First-principles data

Compound & Space group & Theory & Result \\
\hline
K3Na3VBr8 & R-3m & r²SCAN+U+rVV10 & electron band mass 1.70 m0 \\
Ca2Rh4AuSb3 & P-4m2 & DFT (r2SCAN) & elastic stiffness C11 132 GPa; elastic stiffness C12 85.0 GPa; elastic stiffness C13 113 GPa; elastic stiffness C33 163 GPa; elastic stiffness C44 30.0 GPa; elastic stiffness C66 35.8 GPa \\
Ta3V2Ge3 & P63/mcm & DFT (r2SCAN) & EFG Vzz (Ta) 2.37 ×10²¹ V/m²; Ta-site field-gradient asymmetry parameter 0.06; Ta NQCC (absolute value) 181 MHz; highest ν_NQR(Ta) 38.9 MHz; EFG Vzz (V) -3.96 ×10²¹ V/m²; V-site field-gradient asymmetry parameter 0.00 \\
Mn2FeN2 & I4/mmm & DFT (r2SCAN) & largest sphere-integrated spin magnetisation 3.37 μB \\